## SnAgTh in #194
DFT-r2SCAN results
electrons per atom (filled shells, Sn 5s): 1.3
band centre from the Fermi level (filled shells, Sn 5s): -7.86 eV
electrons per atom (filled shells, Sn 5p): 3.1
band centre from the Fermi level (filled shells, Sn 5p): -2.49 eV

## Al3Zn3Nb in #166
DFT-r2SCAN results
absorption of a small sphere in water (400 to 700 nm): 12 μm²/μm³
absorption of a small sphere in water (700 to 1350 nm): 9.3 μm²/μm³

## Sc3As2P in P-3m1
DFT-r2SCAN results
electrons per atom (filled shells, Sc 3d): 1.8
electrons per atom (filled shells, As 4s): 1.6
band centre from the Fermi level (filled shells, As 4s): -10.65 eV
electrons per atom (filled shells, As 4p): 4.1
band centre from the Fermi level (filled shells, As 4p): -2.55 eV
electrons per atom (filled shells, P 3p): 4.1

## Pt2Mg4LaBa in #38
DFT-r2SCAN results
field gradient Vzz (Ba): -5.85 ×10²¹ V/m²
field gradient's asymmetry (Ba): 0.88
quadrupole coupling size (Ba): 33.4 MHz
highest NQR line (Ba): 18.7 MHz
field gradient Vzz (La): 9.81 ×10²¹ V/m²
field gradient's asymmetry (La): 0.33

## Sn2CuLa8 in #12
DFT-r2SCAN results
remark: metallic, and in good metals electrons carry most of the heat
bulk over shear modulus: 2.75
longitudinal sound speed: 2.79 km/s
transverse sound speed: 1.38 km/s
mean sound speed: 1.55 km/s
Debye temperature: 145 K
minimum lattice thermal conductivity: 0.30 W/(m K)

## Al2Cu4CaSr in #187
DFT-r2SCAN results
mean Bader basin volume (Sr): 21.6 Å³
mean Bader basin volume (Ca): 15.4 Å³
mean Bader basin volume (Cu): 23.7 Å³
mean Bader basin volume (Al): 14.9 Å³

## InZn2Rh5Y2 in #127
DFT-r2SCAN results
colour CIELAB (L*): 78
colour CIELAB (a*): 2
colour CIELAB (b*): 8
colour CIELAB (C*): 8

## CsLiCaCl4 in P21/m
r²SCAN+rVV10 results
hole mass (along b): 0.90 m_e
hole mass (at 2° from a): 14 m_e

## CdCs2Br2F2 in #139
r²SCAN+rVV10 results
field gradient Vzz (Cs): 5.45 ×10²¹ V/m²
field gradient's asymmetry (Cs): 0.00
quadrupole coupling size (Cs): 0.452 MHz
highest NQR line (Cs): 0.097 MHz
field gradient Vzz (Cd): -9.03 ×10²¹ V/m²
field gradient's asymmetry (Cd): 0.00

## UCu2Tl2Se4 in #12
r²SCAN+rVV10 results
electron density of states mass: 3.0 m_e
effective density of conduction states at 300 K: 1.3e+20 per cm³
distance to the next conduction band of its spin: 0.13 eV
distance to the conduction bottom of the other spin: 0.54 eV
hole mass: 1.2 m_e
hole density of states mass: 1.9 m_e

## Ru4ScY3 in #123
DFT-r2SCAN results
bulk modulus: 125 GPa

## V2LuK2RbO8 in #164
DFT-r2SCAN results
bulk over shear modulus: 1.62
longitudinal sound speed: 4.85 km/s
transverse sound speed: 2.82 km/s
mean sound speed: 3.13 km/s
Debye temperature: 368 K
minimum lattice thermal conductivity: 0.91 W/(m K)

## MnN2Br2 in #12
r²SCAN+rVV10 results
electron effective mass: 5.50 electron masses

## C10H10N2S6 in #2
DFT-HSE06 results
computed band gap: 1.29 eV

## C20H14F4O4 in #2
r²SCAN+rVV10 results
electron density of states mass: 7.1 m_e
effective density of conduction states at 300 K: 4.8e+20 per cm³
distance to the next conduction band: 2.11 eV
hole mass: 4.2 m_e
hole density of states mass: 6.3 m_e
effective density of valence states at 300 K: 4e+20 per cm³

## LaPdPb in P-62m
DFT-r2SCAN results
bulk modulus: 80 GPa

## PdCdK2O4 in #10
DFT-r2SCAN results
electron effective mass: 3.60 electron masses

## LiBSe3 in #2
r²SCAN shifted to the HSE06 gap results
computed onset above band gap: 0.67 eV
onset of direct absorption at 10 per μm: 3.12 eV
direct absorption at 589 nm: 0.00 per μm
efficiency of an ideal solar cell 0.5 μm thick by direct absorption: 4.2 %

## CuNa2Rb3F9 in #164
DFT-r2SCAN results
site moments (Cu): 1.13 μB

## La2MgMnO6 in C2/m
r²SCAN+U results
field gradient Vzz (La): -8.66 ×10²¹ V/m²
field gradient's asymmetry (La): 0.72
quadrupole coupling size (La): 43.2 MHz
highest NQR line (La): 8.73 MHz
field gradient Vzz (Mg): -0.187 ×10²¹ V/m²
field gradient's asymmetry (Mg): 0.66

## PtCo4Fe in #191
DFT-r2SCAN results
sizes of spin moments (with spin-orbit coupling, Fe): 3.06 μB
sizes of spin moments (with spin-orbit coupling, Co): 2.01 μB
sizes of spin moments (with spin-orbit coupling, Pt): 0.33 μB
net spin moment (with spin-orbit coupling): 10.77 μB per formula unit

## Al3ZnLa12 in #123
DFT-r2SCAN results
plasma frequency: 3.46 eV
rms Fermi velocity: 3.33 ×10⁵ m/s
resistivity times mean free path: 15.3 ×10⁻¹⁶ Ω m²
lowest plasma frequency: 3.30 eV
highest plasma frequency: 3.54 eV
resistivity times mean free path along best axis: 14.4 ×10⁻¹⁶ Ω m²

## GaRh6Ti5 in #71
DFT-r2SCAN results
states at the Fermi level per eV per atom of its element (Ti 3d): 0.94
states at the Fermi level per eV per atom of its element (Rh 4d): 0.29
states at the Fermi level per eV per atom of its element (Ga 4s): 0.064
states at the Fermi level per eV per atom of its element (Ga 4p): 0.41

## Pt2Ti2Sr in #139
DFT-r2SCAN results
mean Bader basin volume (Sr): 18.5 Å³
mean Bader basin volume (Ti): 11.6 Å³
mean Bader basin volume (Pt): 31.4 Å³